Calculated properties

Compound & Space group & System & Theory & D$_{calc}$ [g/cm3] & Cohesive energy E$_c$ [eV per atom] \\
\hline
monoclinic MgTiNb$_2$O$_8$ & P2, #3 & spin polarisation off & DFT (r2SCAN) & 4.87 & 6.54 \\